Simulation summary

Formula & Space group & Method & Magnetization M [μB per atom] \\
\hline
SrMgCu & Pnma & r2SCAN & 0.00 \\